At the r²SCAN+rVV10 level, charge-compensated W-doped polar orthorhombic HfO2 (Pca2_1) with W on 12.5% and vacancies on 6.25% of the cation sites (stress-free, one quasi-random Hf26W4O64 cell, uniform polarization reversal with the polar and spacer layers swapping roles) shows a mean displacement of the anion sublattice relative to the cation sublattice of 0.480 angstrom and an effective charge per anion over the polarization reversal path of -1.86 e.